DFT results

AM05 gives trigonal In<sub>2</sub>Au<sub>2</sub>MgSr [P-3m1] (remark: doubtful: it includes the strain energy of another functional's geometry) a formation energy of -0.50 eV/atom. MS1 predicts that hexagonal VYB<sub>4</sub> [P6/mmm] has a volume of 9.7 Å³/atom. MS0 gives tetragonal Hf<sub>2</sub>YN<sub>3</sub> [I4/mmm] (remark: doubtful: the pseudopotential, basis or grid may have caused an error) a formation energy of -1.75 eV/atom. TPSS predicts that hexagonal BeCsP [P6<sub>3</sub>/mmc] has a calculated smallest direct gap of 0.800 eV. r2SCAN+rVV10 gives tetragonal RuHfSc<sub>4</sub> [P4/mmm] a calculated band gap of 0.00 eV. PBEsol predicts that B3 ZnO (ε_[001] = +4.5%, uniaxial) has an energy relative to the unstrained cell of 4.225 meV/atom and a uniaxial stress, positive in tension of 2.927 GPa. PET-MAD-S 1.6 (machine-learned potential) gives tetragonal CdAgNaGeSe<sub>4</sub> [I-4] an elastic constant C44 of 11.69 GPa, a highest zone-centre vibration of the computed cell of 264.7 cm⁻¹, a Poisson's ratio (Hill average) of 0.388, a longitudinal speed of sound in a polycrystal of 3.193 km/s, a transverse speed of sound in a polycrystal of 1.366 km/s and an elastic Debye temperature of 152.6 K. LDA predicts that Mo3As2P [P-62c] has a volume of 15.0 Å³/atom. TASK predicts that trigonal Ni<sub>3</sub>Rh<sub>5</sub>Ir [P31m] has a net magnetic moment of 0.50 μB/atom. r2SCAN-L gives rhombohedral IrV<sub>2</sub>C [R3m] a density of states within about 0.2 eV of the Fermi level of 0.582 states/eV per atom and a mean Fermi velocity of 2.906 10⁵ m/s. PBEsol gives monoclinic SnSc<sub>2</sub>SeS<sub>3</sub> [Cm] (remark: doubtful: the gap is so narrow that the bands may be inverted) a mean electron effective mass of 0.39 m_e. LAK gives ZrSi4C5 [I-4] a calculated smallest direct gap of 2.604 eV. rev-vdW-DF2 gives orthorhombic Pt<sub>3</sub>Pd<sub>3</sub>Nb<sub>2</sub> [C222] a density of states within about 0.4 eV of the Fermi level of 0.551 states/eV per atom. r2SCAN+SOC gives trigonal SnGeSi [P-3m1] a volume of 25.6 Å³/atom. r²SCAN predicts that triclinic V<sub>2</sub>CuO<sub>6</sub> [P-1] (ε_[001] = +0.5%, uniaxial) (remark: without LO-TO splitting) has a highest zone-center phonon frequency of 961 cm-1. HSE06 predicts that orthorhombic Al<sub>4</sub>CuCoTa<sub>4</sub> [Amm2] has a formation energy of -0.30 eV/atom. SevenNet-0 (machine-learned potential) predicts that hcp Al [P6<sub>3</sub>/mmc] (ε_[0001] = +0.8%, uniaxial) has a lowest optical phonon at the zone centre (negative if imaginary) of 121.3 cm⁻¹. LDA gives defect chalcopyrite Al<sub>2</sub>CdTe<sub>4</sub> [I-4] a mean electron effective mass of 0.30 m_e. PBEsol gives tetragonal CuKCl<sub>2</sub> [I-42d] a static dielectric constant of 9.2. HSE12+SOC gives trigonal NbTa<sub>2</sub>Hf<sub>3</sub>C<sub>6</sub> [P-3m1] a calculated band gap of 0.00 eV. rVV10 gives TiNbSe4 [P2/m] a volume of 22.6 Å³/atom. PBEsol predicts that monoclinic Si<sub>3</sub>Sn [C2/m] has a lowest optical phonon at the zone centre (negative if imaginary) of 44.26 cm⁻¹. PBEsol gives hexagonal GaPt<sub>2</sub>Zn<sub>4</sub>Si [P-6m2] a volume of 15.1 Å³/atom. r²SCAN gives orthorhombic CdSr<sub>2</sub>Sb<sub>2</sub> [Cmc2<sub>1</sub>] (+1% uniaxial deformation along [001], cell otherwise fixed) a lowest optical phonon at the zone centre (negative if imaginary) of 51.74 cm⁻¹. PBEsol predicts that trigonal Al<sub>3</sub>NiRu<sub>2</sub> [P-3m1] (at p = 7.5 GPa) has a density of states within about 0.2 eV of the Fermi level of 0.223 states/eV per atom. LDA gives hexagonal Co<sub>3</sub>ScB<sub>2</sub> [P6/mmm] (ε_[11-20] = +3%, uniaxial) a density of states within about 0.2 eV of the Fermi level of 0.490 states/eV per atom, an energy relative to the unstrained cell of 8.885 meV/atom and a uniaxial stress, positive in tension of 9.252 GPa. PBEsol gives hexagonal Sc<sub>2</sub>O [P6<sub>3</sub>mc] a lowest optical phonon at the zone centre (negative if imaginary) of 38.66 cm⁻¹. r2SCANh predicts that tetragonal GaK<sub>2</sub>F<sub>5</sub> [P4/mmm] has a calculated smallest direct gap of 7.849 eV. r2SCAN+D4 gives orthorhombic La<sub>2</sub>S<sub>2</sub>BrI [Pmm2] a volume of 35.8 Å³/atom. PBEsol predicts that triclinic In<sub>6</sub>AsP<sub>3</sub>Sb<sub>2</sub> [P1] has a bulk modulus of 55 GPa. r2SCANh gives rhombohedral Ga<sub>5</sub>P<sub>2</sub>As<sub>2</sub>Sb [R3m] (at p = 6 GPa) a calculated band gap of 0.93 eV. PBEsol+D3 gives orthorhombic PbCdAu<sub>2</sub>S<sub>2</sub>Se<sub>2</sub> [Fmm2] a calculated band gap of 0.00 eV.